Calculated properties

Boltzmann equation in r2SCAN+rVV10 predicts that orthorhombic tetraindium tritelluride (In<sub>4</sub>Te<sub>3</sub>) in Pnnm has a r2SCAN BTE coherent share of κ<sub>lat</sub> at 300 K of 17.00 %, a r2SCAN Boltzmann-transport lattice thermal conductivity anisotropy (highest/lowest direction) at 300 K of 1.84, a minimum over directions of the lattice thermal conductivity κ<sub>l</sub> at 300 K from r2SCAN Boltzmann transport of 0.49 W m⁻¹ K⁻¹, an average phonon linewidth-to-frequency ratio at 300 K from the Boltzmann transport equation with r2SCAN of 3.60 % and an average κ<sub>lat</sub> (r2SCAN+vdW, 300 K) of 0.67 W m⁻¹ K⁻¹.
r2SCAN+rVV10 predicts that the tetragonal Bi<sub>4</sub>Ba<sub>8</sub>O<sub>3</sub> (0 0 1) surface in I4/mmm has a surface energy per unit area of 0.3 J m-2.